- AuHgP in F-43m, cubic: r2SCAN+rVV10 volume per atom 20 A^3/atom
- Sc<sub>2</sub>TiB<sub>4</sub>H<sub>2</sub> in R-3m, rhombohedral: r²SCAN volume per atom 9 A^3/atom